DFT results

| Compound | Space group | Case | Method | Volume [Å³/atom] |
|---|---|---|---|---|
| rhombohedral TiMo4 | R-3m, rhombohedral | at 6 GPa | PBEsol | 15 |
| hexagonal CuGa2SiN4 | P-6m2, hexagonal | - | PBEsol | 10 |
| monoclinic CaZrAl8 | C2/m, monoclinic | - | PET-OMat-S (machine-learned potential) | 19 |
| trigonal TiTaN2 | P3m1, trigonal | +0.8% biaxial strain in the (0001) plane | PBEsol | 12 |
| rhombohedral BiInN2 | R-3m, rhombohedral | - | PET-OMat-S (machine-learned potential) | 15 |
| Li2NbAsO6 | R-3 | - | PET-OMat-S (machine-learned potential) | 10 |
| rhombohedral Bi3SbTe6 | R3m, rhombohedral | -2.4% biaxial strain in the (0001) plane | PBE+D3(BJ) | 32 |
| monoclinic ordered In0.75Ga0.25N | Cc, monoclinic | - | GFN1-xTB (tight binding) | 16 |